free-standing (001) slab of polar orthorhombic (Pca21) HfO2 with 6 cation layers, polarization along c, 1×2 surface cell, positive and negative polar surfaces bearing 2 OH⁻ and 2 H⁺ respectively, Nd-doped (2 on Hf sites, with 1 O vacancy, per 52 Å² cell), dopants in the surface cation layer on the negative side; r2SCAN on r2SCAN+rVV10 geometries (remark: not checked against measurements); solution energy (taking up hexagonal Nd2O3 and giving off monoclinic HfO2): -0.676 eV per Nd